Computed values

Formula, Symmetry, System, Method, Remark, Result
ZrS₃, -, two-dimensional structure, SCAN, -, electron affinity 4.79 eV
rhombohedral Sc₅InGaN₇, R3m, -, r2SCAN, -, heat of formation -1.58 eV per atom
W₂S₃Te, -, two-dimensional structure, HSE06, doubtful, ionization potential (IP) 6.23 eV
Nb3MoRu2, P4/mmm, "neutral Nb-on-Ru antisite, 24-atom cell, from the pure elements", rMS-RPBEl, -, E_form -0.21 eV
tetragonal MnAl, P4/mmm, "lead incorporated on the aluminum sublattice, 1 in 16", LDA, doubtful: it includes the strain energy of another functional's geometry, substitutional energy 2.83 eV
tetragonal La₂CoZnBi, P4/mmm, "gold incorporated on the zinc sublattice, 1 in 6", MS-PBEl, -, DOS within ~0.4 eV of EF 0.418 states/eV per atom
orthorhombic IrGe, Pnma, "(110) surface, 6.0 Å film", HSE06, -, DOS within ~0.2 eV of EF 0.337 states/eV per atom
tetragonal CrPd₄, I4/m, -, MACE-MPA-0 (machine-learned potential), not the ground state, heat of formation -0.05 eV per atom
cubic HfAgCuIn, F-43m, -, PBEsol, without LO-TO splitting, highest Γ-point phonon frequency 154 cm-1
triclinic Cd₆HgTe₇, P1, "neutral cadmium vacancy (site 1 of 6), 28-atom cell, from the pure elements", PBEsol, -, E_form 2.33 eV
triclinic CuInBrI₃, P1, "cadmium incorporated on the indium sublattice, 1 in 5", r2SCAN+SOC, doubtful: it includes the strain energy of another functional's geometry, substitutional energy 0.60 eV
monoclinic Mg₃Hf₂TiN₆, C2/m, "(100) surface, 6.6 Å film", r2SCAN+D3(BJ)+SOC, doubtful: it includes the strain energy of another functional's geometry, E_surf 1.57 J/m2
Hg8STe7, Fmm2, "Al substituting for Hg (site 2 of 4), 1 in 16", r2SCAN, -, unit-cell edge length a 9.198 Å; unit-cell parameter b 18.36 Å; unit-cell parameter c 12.92 Å; mean distance between the dopant and its 4 nearest neighbours 2.657 Å; volume change per atom -0.198 %
triclinic MoW₂FeS₄, P-1, -, HSE06, -, calculated E_gap 0.73 eV
Pt2Pd, I4/mmm, -, r2SCAN, -, volume 15.1 Å³/atom
tetragonal HfWO₄, I4₁md, "(100) surface, 10.2 Å film", r2SCAN+rVV10, -, E_vac − EF 3.85 eV